DFT results

Formula  Space group  System  Theory  Remark  Result
InSiS3  #162  biaxially strained by +1% in the (0001) plane  LDA  -  energy relative to the unstrained cell 2.028 meV/atom; mean in-plane stress, positive in tension 1.542 GPa
Ag2HgSnSTe3  Cm  -  LDA  -  formation energy -0.1 eV/atom
caesium hexafluoroosmate(V) (CsOsF6)  #148  [1-100] axis strained uniaxially by -3%  r2SCAN  -  largest spin moment on one atom 1.673 μB; energy relative to the unstrained cell 1.542 meV/atom; uniaxial stress, positive in tension -0.996 GPa
Cd4Zn2Se2Te3S  #1  (100) in-plane biaxial strain of +2%, no out-of-plane cell relaxation  Stillinger-Weber (force field)  without LO-TO splitting  highest zone-center phonon 382 cm-1
MgAg2SnSe4 (magnesium silver tin selenide)  #111  [001] axis strained uniaxially by +3%  r2SCAN  -  calculated smallest direct gap 0.397 eV
Fr2AgAu5S4 (francium silver gold sulfide)  #2  -  r2SCAN  -  formation energy -0.6 eV/atom
intermetallic AgIrCuAl3  #10  lattice parameters set to RuIrCuAl3 values  PBEsol  -  density of states within about 0.2 eV of the Fermi level 0.349 states/eV per atom; Drude plasma energy (mean over directions) 6.145 eV; resistivity times mean free path, ρλ (mean over directions) 11.39 10⁻¹⁶ Ω m²
intermetallic Nb2VWAl2  #12  -  rev-vdW-DF2  doubtful: it includes the strain energy of another functional's geometry  energy of mixing from NbVAl and NbWAl in the Imma structure -12.07 meV/atom
antifluorite disodium selenide  #225  -  PBEsol  -  mean lattice thermal conductivity at 300 K 4.540 W/(m K); mean lattice thermal conductivity at 300 K with a single isotope of each element 4.591 W/(m K)
MgCd2Zn3O6 (magnesium cadmium zinc oxide)  #156  -  r2SCAN  -  lattice constant a 3.334 Å; lattice constant c 16.45 Å; density 5.678 g/cm³; mean distance to the nearest neighbour 1.994 Å
intermetallic NiBiIn4  #123  -  r2SCAN  -  volume 25 Å³/atom
titanium(IV) oxide (TiO2)  #33  lattice parameters set to GeO2 values  PET-MAD-S 1.6 (machine-learned potential)  -  lowest optical phonon at the zone centre (negative if imaginary) 53.50 cm⁻¹
intermetallic LaAu2In2  #139  -  PET-OMat-S (machine-learned potential)  -  bulk modulus 76 GPa
AuInSe2 (gold indium selenide)  #160  lattice parameters set to TlInSe2 values  PBEsol  -  density of states within about 0.2 eV of the Fermi level 0.334 states/eV per atom; mean Fermi velocity 4.946 10⁵ m/s
YSc5AlN7  R3m  -3% uniaxial strain along [1-100], other dimensions held  HSE06  -  calculated band gap 0.9 eV
HfPtPd2  I4/mmm  -  PBEsol  -  formation energy -0.9 eV/atom